formula & symmetry & system & method & remark & result \\
\hline
m-hafnium oxide & - & defect pair of a Sn atom occupying a Hf lattice site and an O vacancy, O site with Hf coordination number 3 and average bond distance 2.08 Å, supercell moment 0 μB for charge +2, 1 μB for charge +1, metastable atomic arrangement for charge +2 & DD-r2SCAN & one charge is never the lowest (negative U); such values missed their lab check & FWHM at 0 K of the luminescence from electron capture by a centre of charge +2 0.54 eV \\
wurtzite GaN & P63mc & Tc on Ga's site, net spin 1 μB at charge +1 and 0 μB at charge 0 & DFT-r2SCAN & such values missed their lab check & PL FWHM (0 K, hole capture, initial charge 0) 0.39 eV \\
4H-silicon carbide & - & interstitial W, total magnetic moment 1 μB for q = +1 and 0 μB for q = 0 & HISS & such values missed their lab check & FWHM at 0 K of the luminescence from electron capture by a centre of charge +1 0.34 eV; PL FWHM (0 K, hole capture, initial charge 0) 0.39 eV \\
silicon & - & Mn substitutional, total magnetic moment 3 μB for q = 0 and 4 μB for q = -1 & HISS & may be a broken-symmetry spin state; such values missed their lab check & PL FWHM (0 K, hole capture, initial charge -1) 0.08 eV \\
β-silicon nitride & - & interstitial C, total magnetic moment 2 μB for q = 0 and 1 μB for q = -1 & DD-r2SCAN & such values missed their lab check & FWHM at 0 K of the luminescence from electron capture by a centre of charge 0 0.48 eV; PL FWHM (0 K, hole capture, initial charge -1) 0.59 eV \\
alpha-quartz silica & - & Ir atom occupying a Si lattice site, total magnetic moment 2 μB for q = +1 and 3 μB for q = 0, metastable configuration at q = +1 & DFT-r2SCAN & such values missed their lab check & FWHM at 0 K of the luminescence from electron capture by a centre of charge +1 0.56 eV \\